Simulation summary

- PbB<sub>2</sub>GeO<sub>6</sub> [R-3, No. 148], at the lattice parameters of CaB<sub>2</sub>GeO<sub>6</sub>: GGA-PBEsol (remark: without LO-TO splitting) highest Γ-point phonon frequency 1303 1/cm
- Mg<sub>4</sub>Sb<sub>2</sub>O [I4/mmm, No. 139], at the lattice parameters of Mg<sub>4</sub>Bi<sub>2</sub>O: MACE-MPA-0 (machine-learned potential) (remark: without LO-TO splitting) highest Γ-point phonon frequency 323 1/cm
- TiS<sub>2</sub> [P4<sub>2</sub>/mnm, No. 136]: GFN1-xTB (tight binding) (remark: doubtful: it relaxed to a cell whose proportions differ from the given one's by over 8%; without LO-TO splitting) highest Γ-point phonon frequency 376 1/cm
- Li<sub>4</sub>CaSb<sub>2</sub> [R-3m, No. 166]: GGA-PBEsol (remark: without LO-TO splitting) highest Γ-point phonon frequency 405 1/cm
- Rh<sub>2</sub>ZnAl [Fm-3m, No. 225], -1% [001] uniaxial strain: SOGGA11 (remark: without LO-TO splitting) highest Γ-point phonon frequency 276 1/cm
- ScIrNiIn [F-43m]: optPBE-vdW (remark: without LO-TO splitting) highest Γ-point phonon frequency 232 1/cm
- Sc<sub>2</sub>CS [I-42d, No. 122]: GGA-PBEsol (remark: without LO-TO splitting) highest Γ-point phonon frequency 624 1/cm
- SrMn<sub>2</sub>P<sub>2</sub> [P-3m1, No. 164]: r²SCAN (remark: doubtful: it relaxed to a cell whose proportions differ from the given one's by over 8%; without LO-TO splitting) highest Γ-point phonon frequency 273 1/cm